Calculated properties

CdZnTe2 [Pna21], -2.4% uniaxial strain along [001] by PBEsol -> volume per atom 30 Å^3/atom
Pd6FeHf [#123], -1.6% (001) biaxial strain by rMS-RPBEl -> magnetic moment per atom 0.6 μ_B/atom
WMoS3Se, sheet, +1% uniaxial strain in its plane, at right angles to a shortest lattice vector by revTPSS (remark: doubtful) -> hole effective mass (harmonic mean over directions) 0.486 m_0
RuRhAl4 [Cmmm] by r²SCAN -> volume per atom 14 Å^3/atom
ordered ZnSe0.125Te0.875 [#25] by PBEsol -> polycrystalline transverse sound velocity 2.075 km s⁻¹, Debye temperature ΘD from the average sound velocity 229.3 K
SnSi5Ge6 [#21] by PBEsol -> hole effective mass (harmonic mean over directions) 0.128 m_0
Nb3W [Immm] by MN15-L -> average DOS within approximately ±0.2 eV of the Fermi level 0.999 states/eV per atom, average Fermi velocity 4.937 10⁵ m/s
Ir2CrMn [#10] by PET-OMat-S (machine-learned potential) (remark: without LO-TO splitting) -> highest Γ-point phonon frequency 263 cm⁻¹